First-principles data

Task: estimate the r2SCAN+rVV10//rev-vdW-DF2 result for the decomposition of surface-bound RuH2 to surface-bound RuH and hydrogen adatom on Ru(0001) (remark: this method puts whole depositions too far uphill).
Answer: ΔEr (each adsorbed species calculated separately) -0.15 eV

Task: estimate the rev-vdW-DF2//r2SCAN+rVV10 result for the reaction Si2H6(g) → Si2H5* + H* (dissociative adsorption; Si2H5 goes to the Ga atom and H to the Si atom) at the two atoms of one dimer (bare Si and bare Ga) on bare Si(001)-2×1 surface (surface supercell of 2.36 nm²) (remark: not checked against measurements; one fragment hasn't reached its own site; other bonds change too).
Answer: ΔE_rxn from the separated reactants to the product -0.72 eV

Q: What does RPBE//rev-vdW-DF2 give for the reaction CHCOH* → CHCO* + H* on Co(0001) (remark: not checked against measurements)?
A: The ΔEr (each adsorbed species calculated separately) is -0.18 eV.

Q: What does rev-vdW-DF2 give for CH3OH(a) → CH3(a) + OH(a) at the Si-terminated NbSi2(10-12) surface (remark: not checked against measurements)?
A: The ΔEr (each adsorbed species calculated separately) is -1.91 eV.

Task: estimate the optB88-vdW//rev-vdW-DF2 result for the elementary step Ta((CH3)3CNH2)(NH2)* → Ta(NH2)* + (CH3)3CNH2* over ε-TaN(10-11) with N termination (remark: this method puts whole depositions too far uphill).
Answer: ΔEr (each adsorbed species calculated separately) -0.27 eV

Task: estimate the optB88-vdW//rev-vdW-DF2 result for the reaction MoCl2* → MoCl* + Cl* on Si-terminated Mo3Si(110) (remark: this method puts whole depositions too far uphill).
Answer: ΔEr (each adsorbed species calculated separately) 0.21 eV

Q: What does optB88-vdW//rev-vdW-DF2 give for the reaction Al(iPr-amd)I2* → Al(iPr-amd)I* + I* on Al/Co-terminated CoAl(110) (iPr-amd: N,N'-diisopropylacetamidinate) (remark: this method puts whole depositions too far uphill; an adsorbate has partly split; a bond is so stretched that an adsorbate may be little more than its pieces)?
A: The ΔEr (each adsorbed species calculated separately) is -0.31 eV.

Task: estimate the HSE06-D3(BJ)//r2SCAN+rVV10 with a CCSD(T) cluster correction result for the etch step (*NH)(*O)2SiF + HF(g) + NH3(g) → (*NH)(*O)SiF2 + *OH + NH3(g) (HF breaking the Si-O back bond, with NH3 as the proton's relay; NH in place of one of the site's O neighbours) on (101) surface of α-cristobalite SiO2 with a single-silanol density of 4.9 nm⁻² (in-plane cell area of 1.63 nm²) (remark: not checked against measurements).
Answer: E_rxn (non-interacting products minus non-interacting reactants) 0.27 eV and reaction energy from separated reactants to adsorbed products -0.23 eV

Task: estimate the rev-vdW-DF2 result for (CH3)3CN* dissociation to CH3C(CH2)(CH3)N* + H* on Cl/Mo(110) with 7.1 Cl atoms/nm² (A = 1.12 nm²) (remark: not checked against measurements; the layer rearranges into a higher form than its reference, and a lower one may exist).
Answer: ΔEr (each adsorbed species calculated separately) 0.53 eV

Task: estimate the RPBE//rev-vdW-DF2 result for the reaction SiH2I2* → SiH2I* + I* on Si-terminated PtSi(011) (axes b < a < c) precovered with 3.8 CH2CHCH2 per nm² (1.58 nm² cell) (remark: not checked against measurements).
Answer: ΔEr (each adsorbed species calculated separately) -0.68 eV

Task: estimate the optB88-vdW//r2SCAN+rVV10 result for the reaction O-H* + MoCl5 → O-MoCl4* + HCl at a full inhibitor layer of 1-octanethiol (bound by OctSH + OH* → C8H17S* + H2O; 4.5 per nm²), less one molecule per cell, on amorphous Al2O3 with 7.2 OH per nm² (1.11 nm² cell) (remark: not checked against measurements; one patch of a glass that a learned potential made; the slab has a lower form).
Answer: reaction energy to the fully separated products, referenced to the separated reactants 1.06 eV

Task: estimate the RPBE//rev-vdW-DF2 result for the reaction AlCl* → Al* + Cl* on Al/Rh-terminated RhAl(110) (remark: this method puts whole depositions too far uphill).
Answer: ΔEr (each adsorbed species calculated separately) 1.17 eV